crystal  space group  system  method  result
KCaCO$_3$F  P-6m2, hexagonal  (11-20) face, thickness t = 7.7 Å  PBE  E$_{surf}$ 0.43 J m-2
GaBNP  Pmn2$_1$, orthorhombic  -  PET-OMat-S (machine-learned potential)  Debye temperature from elastic wave velocities 743.5 K